Simulation summary

formula	symmetry	system	theory	remark	result	expt.
Li3AgPCl	R3m	(11-20) surface, 3.5 Å film	HSE06@PBE	-	IP 3.87 eV	-
Sc3C2F	P-3m1, #164	(11-20) slab, slab thickness = 9.9 Å	vdW-DF2	doubtful: it includes the strain energy of another functional's geometry	E_surf 2.06 J/m2	-
A15 Ta3Sb	-	neutral vacant Ta site, supercell size: 32 atoms	DFT-PBE	-	average nearest-neighbor outward relaxation at the defect site 0.002 Å; largest displacement of a host atom 0.078 Å	-
Ga6Te3SeS2	-	2D sheet	DFT-PBEsol	-	average nearest-neighbor distance 2.478 Å; thickness d from the bottommost to the topmost atom 4.927 Å; lattice parameter along the a axis 6.676 Å; mean nearest-neighbour (NN) distance of selenium for a coordination number of 3 2.529 Å; mean nearest-neighbour (NN) distance of sulfur for a coordination number of 3 2.411 Å	-
hexagonal WO3	P6/mmm	(11-20) surface, 8.6 Å film	DFT-PBEsol	-	IP 6.89 eV	-
ilmenite TiFeO3	-	(10-11) slab, slab thickness = 8.3 Å	DFT-PBEsol	-	DOS near E_F (about ±0.2 eV) 0.308 states/eV per atom; spin polarisation near the Fermi level -100 %; maximum spin magnetic moment on a single atom 3.218 Bohr magnetons	-
YN	P63/mmc	C substituting for N, 1 in 24	DFT-PBEsol	doubtful: the moment doesn't fit the electron count, so bands are partly filled on this k-mesh	computed largest gap near E_F 0.350 eV; computed electronic gap between occupied and empty levels 0.000 eV	undoped YN (Fm-3m): band gap 1.5 eV
Mg4H2O5	P-3m1, #164	neutral vacant O site (site 3 of 3), supercell size: 44 atoms	r2SCAN0	-	computed electronic gap between occupied and empty levels 3.824 eV	-
β-Cu2P2O7	C2/m	-	MACE-MPA-0 (machine-learned potential)	-	heat of formation -1.75 eV/atom	-
La4Mn7CoGe4	R3m	-	PET-OMat-S (machine-learned potential)	-	polycrystalline shear modulus in the Voigt-Reuss-Hill approximation 29.06 GPa; VRH-averaged elastic modulus E 78.14 GPa; highest zone-center phonon frequency of the computed cell 327.4 cm-1; enthalpy of mixing ΔH_mix from the R-3m end members LaCo2Ge and LaMn2Ge 4.227 meV atom⁻¹	-
La2Zn6Pb3Si	P-6m2	-	revTPSS	doubtful: it includes the strain energy of another functional's geometry	heat of formation -0.03 eV/atom	-
In2GaAsSb2	Imm2	Cd substituting for In, 25% Cd	DFT (LDA)	-	computed electronic gap between occupied and empty levels 0.000 eV	-
HfTiSi2	Pmc21	Mn substituting for Ti, 1 in 8	MACE-MPA-0 (machine-learned potential)	-	ΔE_sub 1.64 eV	-
GeSi3	Cmcm, #63	(001) slab, 3.9-Å-thick slab passivated with hydrogen	DFT-PBE	-	IP 5.09 eV	-
BaSrTi2O6	Fm-3m, #225	-	PW91	-	mean atomic volume 12.6 Å3/atom	-
pyrite-type PdSe2	-	-	rVV10	-	DOS near E_F (about ±0.4 eV) 0.573 states/eV per atom	-